Q: What does LDA give for tetragonal Rh2RuZn (I-4m2, No. 119)?
A: The E_form is -0.03 eV atom⁻¹.

Q: What does r2SCAN give for Cd5S2Se2Te (R3m)?
A: The E_form is -0.62 eV atom⁻¹.

Q: What does RPA@r2SCAN give for NbRu2Al (Fm-3m)?
A: The E_form is -0.69 eV atom⁻¹.

Task: estimate the BLYP result for tetragonal AuZr4 (I4/mmm, No. 139).
Answer: E_form -0.24 eV atom⁻¹

Q: What does MACE-MPA-0 (machine-learned potential) give for monoclinic Cs2Pb2STe2 (C2/m, No. 12) (remark: doubtful: it relaxed to a cell whose proportions differ from the given one's by over 8%)?
A: The E_form is -0.74 eV atom⁻¹.

Q: What does r2SCAN give for rhombohedral C7Si4Ti3 (R3m, No. 160)?
A: The E_form is -0.27 eV atom⁻¹.

Q: What does r2SCAN give for Pt4Cu3 (R3)?
A: The E_form is -0.13 eV atom⁻¹.

Task: estimate the PBEsol result for monoclinic I3InSn (C2/m, No. 12).
Answer: E_form -0.65 eV atom⁻¹